crystal  system  method  remark  reaction enthalpy at 298 K [eV]
the reaction Pt(CH3)3Cp(g) + 2 H2(g) → Pt(s) + CpH(g) + 3 CH4(g)  -  ωB97M-V with measured sublimation enthalpies  this method missed its lab check  -3.78
process that consumes MoBr4(g) and 2 H2(g) and evolves 4 HBr(g) per atom of solid molybdenum deposited  -  CCSD(T) with measured sublimation enthalpies  -  -0.17
reaction Ru(acac)3(g) + 1/3 Si3H8(g) → RuSi(s) + 17/6 CH3CHO(g) + 37/12 C2H4(g) + 19/6 CO(g)  acac: acetylacetonate  ωB97M-V with measured sublimation enthalpies and rev-vdW-DF2's formation energy of the solid  this method missed its lab check  2.64
reaction Ru(Me-amd)2(CO)2(g) → Ru(s) + 2 C2H4(g) + 4 HCN(g) + 2 CO(g) + 3 H2(g)  Me-amd: N,N'-dimethylacetamidinate  ωB97M-V with measured sublimation enthalpies  this method missed its lab check  7.05
reaction Cu(acac)2(g) + 2 [AlI3]2(g) + 4 H2(g) → CuAl2(s) + 2 Al(acac)I2(g) + 8 HI(g)  acac: acetylacetonate  ωB97M-V with measured sublimation enthalpies and rev-vdW-DF2's formation energy of the solid  this method missed its lab check  3.61
reaction 3 Ir(CH2CHCH2)(CO)3(g) + 5/2 Si2H6(g) → Ir3Si5(s) + 3 CH3CHCH2(g) + 9 CO(g) + 6 H2(g)  -  ωB97M-V with measured sublimation enthalpies and rev-vdW-DF2's formation energy of the solid  this method missed its lab check  -4.52
the reaction TiCpCl3(g) + 21/2 SiH2Cl2(g) → TiSi2(s) + CpH(g) + 7 SiHCl3(g) + 3/2 SiCl2(g) + 13/2 H2(g)  -  ωB97M-V with measured sublimation enthalpies and rev-vdW-DF2's formation energy of the solid  this method missed its lab check  1.44
reaction 3 Rh(CH2CHCH2)(CO)2(g) + 4 SiH3CH3(g) → Rh3Si4(s) + 13/3 CH3CHCH2(g) + 6 CO(g) + 13/2 H2(g)  -  CCSD(T) with measured sublimation enthalpies and rev-vdW-DF2's formation energy of the solid  -  -3.55
reaction Rh(CH2CHCH2)3(g) + 9/2 N2H4(g) → Rh(s) + 9 HCN(g) + 12 H2(g)  -  ωB97M-V with measured sublimation enthalpies  this method missed its lab check  6.10
the reaction 2 RuH2(PF3)4(g) + 9 SiH2Cl2(g) → Ru2Si3(s) + 6 SiHCl3(g) + 8 PF3(g) + 8 H2(g)  -  CCSD(T) with measured sublimation enthalpies and rev-vdW-DF2's formation energy of the solid  -  0.52
reaction Rh(C2H4)2Cp(g) + 3/2 SiH2Cl2(g) → RhSi(s) + CpH(g) + 1/2 SiCl2(g) + 2 C2H4(g) + 2 HCl(g)  -  ωB97M-V with measured sublimation enthalpies and rev-vdW-DF2's formation energy of the solid  this method missed its lab check  0.31
reaction WOCl4(g) + 4 SiH3CH3(g) → WSi2(s) + 2 SiCl2(g) + CO(g) + 15/2 H2(g) + 3 CH3(g)  -  ωB97M(2) with measured sublimation enthalpies and rev-vdW-DF2's formation energy of the solid  the same calculation in ωB97M-V missed its lab check  8.01
reaction Ni(iPr-amd)2(g) + 2 SiH3CH3(g) → NiSi2(s) + 2 CH3CH(CH3)NCCH2(g) + 2 CH3CN(g) + 2 C2H2(g) + 9 H2(g)  iPr-amd: N,N'-diisopropylacetamidinate  ωB97M(2) with measured sublimation enthalpies and rev-vdW-DF2's formation energy of the solid  the same calculation in ωB97M-V missed its lab check  10.02
the reaction Ru(dmbd)(CO)3(g) + 6 Al(C2H5)3(g) → RuAl6(s) + dmbd(g) + 9 C2H4(g) + 9 C2H6(g) + 3 CO(g)  dmbd: 2,3-dimethylbutadiene  ωB97M-V with measured sublimation enthalpies and rev-vdW-DF2's formation energy of the solid  this method missed its lab check  1.06
reaction Co(Me-amd)2(g) → Co(s) + 2 CH3NC(CH3)NCH2(g) + H2(g)  Me-amd: N,N'-dimethylacetamidinate  ωB97M-V with measured sublimation enthalpies  this method missed its lab check  1.49
reaction Pt(CH3)2(cod)(g) + SiCl4(g) → PtSi(s) + 2 CH2CHCCH(g) + 2 CH3(g) + 4 HCl(g)  cod: 1,5-cyclooctadiene  CCSD(T) with measured sublimation enthalpies and rev-vdW-DF2's formation energy of the solid  -  9.24
the reaction NiCp(NO)(g) + 4 SiHCl3(g) + 4 H2(g) → NiSi(s) + CpH(g) + 3 SiCl2(g) + 6 HCl(g) + NH3(g) + H2O(g)  -  ωB97M-V with measured sublimation enthalpies and rev-vdW-DF2's formation energy of the solid  this method missed its lab check  3.58
reaction Ni(EtCp)2(g) + 3 AlH(CH3)2(g) → NiAl(s) + 2 Al(CH3)3(g) + 2 cyclo[C(CHCH3)CHCHCHCH](g) + 5/2 H2(g)  -  ωB97M-V with measured sublimation enthalpies and rev-vdW-DF2's formation energy of the solid  this method missed its lab check  -0.97
reaction Ti(N(CH3)2)4(g) + 1/2 [AlI3]2(g) + 3/2 H2(g) → TiAl(s) + 2 HN(CH3)2(g) + 2 CH3NCH2(g) + 3 HI(g)  -  ωB97M(2) with measured sublimation enthalpies and rev-vdW-DF2's formation energy of the solid  the same calculation in ωB97M-V missed its lab check  6.22
reaction AlH3(N(CH3)3)(g) + RuO4(g) → RuAl(s) + 1/6 N(CH3)3(g) + 5/6 CH3NCH2(g) + 5/6 CO(g) + 19/6 H2O(g)  -  CCSD(T) with measured sublimation enthalpies and rev-vdW-DF2's formation energy of the solid  -  -7.07
reaction 3 Al(CH3CH(CH2)CH3)3(g) + Ti(N(CH3)2)4(g) → Al3Ti(s) + 9 CH3C(CH2)CH3(g) + 4 CH3NCH2(g) + 13/2 H2(g)  -  ωB97M-V with measured sublimation enthalpies and rev-vdW-DF2's formation energy of the solid  this method missed its lab check  10.03
reaction Rh(acac)3(g) + AlCl3(g) + 12 H2(g) → RhAl(s) + 15/2 C2H4(g) + 3 HCl(g) + 6 H2O(g)  acac: acetylacetonate  ωB97M(2) with measured sublimation enthalpies and rev-vdW-DF2's formation energy of the solid  the same calculation in ωB97M-V missed its lab check  1.59
the reaction 3 Ir(CH2CHCH2)(CO)3(g) + SiHCl3(g) + 5/2 H2(g) → Ir3Si(s) + 3 CH3CHCH2(g) + 9 CO(g) + 3 HCl(g)  -  ωB97M(2) with measured sublimation enthalpies and rev-vdW-DF2's formation energy of the solid  the same calculation in ωB97M-V missed its lab check  4.95
reaction Ir(CH2CHCH2)3(g) + AlCl3(g) + 3 H2(g) → IrAl(s) + 9/2 C2H4(g) + 3 HCl(g)  -  ωB97M-V with measured sublimation enthalpies and rev-vdW-DF2's formation energy of the solid  this method missed its lab check  1.15
reaction ScCp2Cl(g) + 4 Al(CH3)3(g) → Al3Sc(s) + AlCl(g) + 22/5 CpH(g) + 49/5 H2(g)  -  ωB97M(2) with measured sublimation enthalpies and rev-vdW-DF2's formation energy of the solid  the same calculation in ωB97M-V missed its lab check  9.29
reaction 3/2 [NiCl2]2(g) + SiCl4(g) + 5 H2(g) → Ni3Si(s) + 10 HCl(g)  -  ωB97M-V with measured sublimation enthalpies and rev-vdW-DF2's formation energy of the solid  this method missed its lab check  -0.49
reaction 3 Ni(iPr-dad)2(g) + 1/2 [AlCl3]2(g) → Ni3Al(s) + 6 CH3CCH(g) + 9 C2H2(g) + 12 HCN(g) + 39/2 H2(g) + 3 HCl(g)  iPr-dad: 1,4-diisopropyl-1,4-diazabutadiene  ωB97M(2) with measured sublimation enthalpies and rev-vdW-DF2's formation energy of the solid  the same calculation in ωB97M-V missed its lab check  53.00
reaction IrCp(CO)2(g) + 12 H2O(g) → Ir(s) + 7 CO2(g) + 29/2 H2(g)  -  ωB97M-V with measured sublimation enthalpies  this method missed its lab check  3.49